First-principles data

MgCd2Hg2S5 in Imm2; PBEsol; formation energy -0.6 eV per atom